Simulation summary

r2SCAN meta-GGA predicts that the (110) surface of Au5Cu3 (P4/mmm) (8.0 Å film) (remark: doubtful) has a density of states within about 0.2 eV of the Fermi level of 0.318 states/eV per atom.
HSE06 hybrid DFT gives the (10-11) surface of Ti2V2W3 (R-3m) (11.2 Å film) a density of states within about 0.2 eV of the Fermi level of 0.521 states/eV per atom, a spin polarisation near the Fermi level of -23.54 % and a largest spin moment on one atom of 2.338 μB.
DFT-LDA gives the InRh8 (110) surface (I4/mmm, No. 139) (11.5-Å-thick slab) a density of states within about 0.2 eV of the Fermi level of 1.600 states/eV per atom.
DFT (PBEsol) predicts that Nb2PdSi2 (P4/mbm) has a density of states within about 0.2 eV of the Fermi level of 0.544 states/eV per atom, a shear modulus (Hill average) of 103.7 GPa, a Young's modulus (Hill average) of 266.1 GPa, an elastic constant C11 of 310.7 GPa, an elastic constant C12 of 143.9 GPa and an elastic constant C13 of 164.3 GPa.
HSEsol predicts that the BiAu (10-10) surface (P6_3/mmc, No. 194) (11.9-Å-thick slab) has a density of states within about 0.2 eV of the Fermi level of 0.330 states/eV per atom.
MS-PBEl predicts that the GaNiMgSr (11-20) surface (R3m, No. 160) (4.2-Å-thick slab) (remark: doubtful) has a density of states within about 0.2 eV of the Fermi level of 0.853 states/eV per atom.
PBEsol+D3(BJ) gives Pb2Lu (I4/mmm, No. 139) a density of states within about 0.2 eV of the Fermi level of 0.905 states/eV per atom and a mean Fermi velocity of 6.161 10⁵ m/s.
BEEF-vdW gives the ScBaAs (101) surface (P4/nmm, No. 129) (11.9-Å-thick slab) a density of states within about 0.2 eV of the Fermi level of 1.189 states/eV per atom.
r2SCAN+SOC predicts that the Al3Ag (110) surface (P4/nmm, No. 129) (8.1-Å-thick slab) has a density of states within about 0.2 eV of the Fermi level of 0.415 states/eV per atom.
OFR2 gives a film, in (010) orientation, of GaNi2P (slab thickness of about 8 Å, surface indexed in the ordered cell) a density of states within about 0.2 eV of the Fermi level of 0.558 states/eV per atom.
r2SCAN+D3(BJ) predicts that Ca3Mg2Ag (P4/mmm) has a density of states within about 0.2 eV of the Fermi level of 0.747 states/eV per atom.
HSE06 hybrid DFT predicts that a film, in (110) orientation, of ZnAu2Y3 (thickness of about 13 Å, with substitution of the outermost Au by Cu) has a density of states within about 0.2 eV of the Fermi level of 0.585 states/eV per atom.
r2SCAN+rVV10 gives the (010) surface of TiMnSb (Pnma) (7.6 Å film) (remark: doubtful) a density of states within about 0.2 eV of the Fermi level of 0.425 states/eV per atom, a spin polarisation near the Fermi level of -97.22 % and a largest spin moment on one atom of 3.947 μB.
BEEF-vdW predicts that the SnHgCa (10-10) surface (P6_3mc, No. 186) (16.6-Å-thick slab) has a density of states within about 0.2 eV of the Fermi level of 0.363 states/eV per atom.
r2SCAN+SOC predicts that Ag2Au4Ca (I4/mmm, No. 139) has a density of states within about 0.2 eV of the Fermi level of 0.322 states/eV per atom.
DFT-LDA predicts that the (111) surface of WMo (Fd-3m) (14.5 Å film) has a density of states within about 0.2 eV of the Fermi level of 0.535 states/eV per atom.
DFT (PBEsol) gives the Sn2InPd3 (110) surface (Cmcm, No. 63) (12.2-Å-thick slab) a density of states within about 0.2 eV of the Fermi level of 0.486 states/eV per atom.
r2SCAN meta-GGA gives the CuSc3O (110) surface (Cmcm, No. 63) (6.3-Å-thick slab) a density of states within about 0.2 eV of the Fermi level of 0.811 states/eV per atom.
MGGAC predicts that the Pt3Hf2Mg2 (10-11) surface (R-3m, No. 166) (11.7-Å-thick slab) has a density of states within about 0.2 eV of the Fermi level of 0.417 states/eV per atom.
r2SCAN meta-GGA gives the PtMo (101) surface (P4/mmm, No. 123) (4.5-Å-thick slab) (remark: doubtful) a density of states within about 0.2 eV of the Fermi level of 1.099 states/eV per atom.
HISS predicts that the Sn4AuSb (001) surface (C2/c, No. 15) (11.8-Å-thick slab) has a density of states within about 0.2 eV of the Fermi level of 0.384 states/eV per atom.
r2SCAN meta-GGA predicts that the Pd4PtMg (010) surface (Cmmm, No. 65) (11.6-Å-thick slab) has a density of states within about 0.2 eV of the Fermi level of 1.067 states/eV per atom.
DFT-LDA gives the (001) surface of Mg4Pt2Ga3 (C2/m) (10.9 Å film) (remark: doubtful) a density of states within about 0.2 eV of the Fermi level of 0.400 states/eV per atom.
HSEsol predicts that the Au6MgBa2Si (10-10) surface (R-3m, No. 166) (7.8-Å-thick slab) has a density of states within about 0.2 eV of the Fermi level of 0.294 states/eV per atom.